Computed values

With LDA, we obtain for a freestanding sheet of ZrS2 (+4.8% uniaxial strain in its plane, at right angles to a shortest lattice vector) (remark: without LO-TO splitting) a maximum zone-center phonon frequency (no LO-TO splitting) of 334 cm-1.
Calculations on α-CaH2 (+6.75% shear strain between [001] and [100]) with revTPSS yield a calculated band gap of 3.4 eV.
Calculations on InGaAl2P4 [Pm] (-1.5% uniaxial strain along [010]) with r²SCAN yield a lattice parameter along the a axis of 6.477 Å, a cell length b of 3.865 Å, a unit-cell edge length c of 13.70 Å, a calculated density of 3.509 g/cm3, an average nearest-neighbor distance of 2.379 Å and a shortest P nearest-neighbour distance of 2.351 Å.
Calculations on zinc blende GaN with r²SCAN+rVV10 yield a calculated smallest valence-to-conduction band gap at the same k-point of 2.174 eV. When it is measured, the band gap is 3.3 eV (zincblende, 0 K).
Calculations on Heusler Co2VSi (on the lattice of Co2FeSi) with RPBE yield a density of states within about 0.2 eV of the Fermi energy of 0.796 states/eV per atom, a ⟨vF⟩ of 2.086 10⁵ m/s, a spin polarisation in the vicinity of the Fermi level of 74.74 % and a largest local spin magnetic moment μ_spin of 1.092 μ_B.
Calculations on cristobalite-type BPO4 [I-4] with r²SCAN (remark: doubtful) yield a mh* (harmonic average over directions) of 3.649 m₀.
Calculations on ordered Sn0.5Si0.5O2 [C2] (-1.2% biaxial strain in the (010) plane) with GGA-PBE yield a longest center-to-vertex distance in the Si coordination polyhedron of 1.633 Å and a lattice strain Δd/d0 of the (010) planes of 0.558 %.
Calculations on 2H-WSe2 [P63/mmc] (-1% biaxial strain in the (0001) plane) with PBE0 yield a calculated smallest valence-to-conduction band gap at the same k-point of 3.058 eV. In experiments on unstrained WSe2 (2H, P63/mmc), the smallest direct gap is 1.73 eV.
Calculations on Mg2LaNbO6 [Fm-3m] with SevenNet-l3i5 (machine-learned potential) yield a formation energy from the elements of -2.0 eV atom⁻¹.
With GGA-PBEsol, we obtain for FeB4 [Pnnm] (+3% biaxial strain in the (010) plane, other dimensions held) an average nearest-neighbor distance of 1.772 Å, a shortest B nearest-neighbour distance of 1.711 Å and a longest center-to-vertex distance in the B coordination polyhedron of 2.156 Å.
With HSE06@PBE, we obtain for SiCl3 [C2/m] a calculated band gap of 6.1 eV.
With r²SCAN, we obtain for marcasite-type OsP2 [Pnnm] (-1% uniaxial strain along [100]) (remark: doubtful) a mean electronic dielectric constant ε∞ of 16.22 and an isotropically averaged refractive index n(λ → ∞) of 4.028.